Simulation summary

ordered Ga0.5Al0.5As in P3m1, under an applied pressure of 1 GPa; PET-OMat-S (machine-learned potential); volume: 23 Å³ per atom
WVS2Te2 in P-6m2; PBE+D3(BJ); formation energy: -0.6 eV per atom
CoCu4 in P-1; revPBE (remark: doubtful: it includes the strain energy of another functional's geometry); formation energy: 0.2 eV per atom
In2O3 in C2/m; PBEsol; mean electron effective mass: 0.15 electron masses [experiment: In2O3 (Ia-3): electron mass = 0.3 m_e (density-of-states)]
CdPbSTe in R3m; LDA (remark: doubtful: it includes the strain energy of another functional's geometry); formation energy: -0.4 eV per atom
SnMoS4 in P-6m2, under uniaxial strain of +3% in the [0001] direction; LDA (remark: without LO-TO splitting); highest zone-center phonon frequency: 432 cm⁻¹
ZrSi2N4 in R3m, biaxially strained by +3.6% in the (0001) plane; GFN1-xTB (tight binding); energy relative to the unstrained cell: 22.77 meV/atom; mean in-plane stress, positive in tension: 9.721 GPa
beta′-ZnAg in Pm-3m; PBEsol; density: 9.508 g/cm³; mean distance to the nearest neighbour: 2.699 Å; lattice constant a: 3.116 Å; mean distance from the Zn site to its 8 nearest neighbours: 2.699 Å [experiment: a = 3.15 Å (β, CsCl type)]
SnZnO2 in R-3m; GW (G0W0 from PBE); calculated band gap: 0.3 eV
In2GaAl2N5 in Cm; PET-MAD-S 1.6 (machine-learned potential); formation energy: -0.8 eV per atom
CrFeB8 in P2/m; PBEsol; volume: 7 Å³ per atom
ordered Zr0.5Ti0.5O2 in P2/c, biaxially strained by -1% in the (010) plane; BLYP (remark: doubtful: it includes the strain energy of another functional's geometry); energy relative to the unstrained cell: 7.787 meV/atom
CrFeAs2 in P-3m1; LDA; density of states within about 0.2 eV of the Fermi level: 0.709 states/eV per atom; mean Fermi velocity: 3.150 10⁵ m/s; spin polarisation near the Fermi level: 34.11 %; largest spin moment on one atom: 2.247 μB
CuSbOS in R3m, under an applied pressure of 2 GPa; PBE; change in volume: -2.929 %
PtAg in Pm; r²SCAN; calculated band gap: 0.0 eV
ZrVS2Te2 in P3m1; PBE+D3(BJ); volume: 22 Å³ per atom
TiTaC2 in R-3m; RPBE; density of states within about 0.2 eV of the Fermi level: 0.294 states/eV per atom; mean Fermi velocity: 6.855 10⁵ m/s
ZnIn2SnO6 in P-6m2, under an applied pressure of 4.5 GPa; r²SCAN+D3(BJ)-ATM; volume: 12 Å³ per atom
GeS, freestanding sheet; HSE06; electron affinity: 3.1 eV
ordered In0.5Al0.5P0.5As0.5 in R3m; PET-OMAD-S (machine-learned potential); volume: 24 Å³ per atom
Sc3Al2InN6 in C2/m, biaxially strained by +3% in the (001) plane; PBE0; calculated band gap: 2.7 eV
NiCuIn in P3m1; PBEsol; density of states within about 0.2 eV of the Fermi level: 0.482 states/eV per atom; mean Fermi velocity: 5.849 10⁵ m/s
Ta3VS10 in P4mm, under an applied pressure of 3 GPa; vdW-DF-cx; calculated band gap: 0.0 eV
In2NSb in P3m1; r²SCAN; formation energy: 0.1 eV per atom
WNbO4 in Cmmm, under uniaxial strain of -0.5% in the [010] direction; SCAN; density of states within about 0.2 eV of the Fermi level: 0.463 states/eV per atom
WRu3O8 in C2/m, biaxially strained by -1.5% in the (010) plane; PBEsol; density of states within about 0.4 eV of the Fermi level: 0.588 states/eV per atom; energy relative to the unstrained cell: 4.533 meV/atom; mean in-plane stress, positive in tension: -2.961 GPa
ordered Hf0.5Ti0.5B in R-3m; PET-OMAD-S (machine-learned potential); elastic constant C44: 128.0 GPa; Poisson's ratio (Hill average): 0.280; longitudinal speed of sound in a polycrystal: 5.578 km/s; transverse speed of sound in a polycrystal: 3.082 km/s; elastic Debye temperature: 440.1 K
Pb3ZrSn2O9 in Cmmm, on the lattice of Pb3ZrTi2O9; LAK; calculated smallest direct gap: 3.392 eV
Mg3Be3Zn2S8 in C2/m, at 8 GPa; PBE; hole mass (harmonic mean over directions): 0.558 m_e
KInF4 in I-4m2; r²SCAN; mean electron effective mass: 0.72 electron masses
ordered SrHf0.5Zr0.5O3 in P4/m; MACE-MPA-0 (machine-learned potential); shear modulus (Hill average): 92.63 GPa; Young's modulus (Hill average): 230.3 GPa; elastic constant C11: 238.4 GPa; elastic constant C12: 86.85 GPa; elastic constant C13: 92.97 GPa; elastic constant C33: 341.0 GPa
VSnAs2Cl2 in P2/m; HSEsol; calculated band gap: 0.0 eV